Compound & Space group & System & Functional & Remark & Result \\
\hline
MgHg2Zn2Se5 & R3m & - & PET-OMat-S (machine-learned potential) & without LO-TO splitting & highest optical phonon frequency at Γ 289 cm-1 \\
Ge3H10Cl2N2O4 & P-1, No. 2 & - & HSE06+D3(BJ) & - & calculated E_gap 5.71 eV \\
Ti3SeTe5 & P3m1 & +4.5% shear strain between [1-100] and [11-20] & r2SCAN+D3(BJ) & - & calculated E_gap 0.00 eV \\
Ge2S3Te & - & sheet, -1.6% biaxial strain in its plane & HSE06 & - & calculated E_gap 0.00 eV \\
TaCo4Al5 & P4/mmm, No. 123 & under biaxial strain of +0.5% in the (001) plane & PBEsol & - & volume 12.3 Å3/atom \\
ZrPd2Al & P63/mmc, No. 194 & - & PBEsol & - & N(E) within ~0.2 eV of EF 0.643 states/eV per atom \\
TaVMoGa4 & I-4m2, No. 119 & - & PET-OMAD-S (machine-learned potential) & - & bulk modulus B 158 GPa \\
In2Ge & Fm-3m & - & WC & - & average electron speed at the Fermi level 9.069 10⁵ m/s \\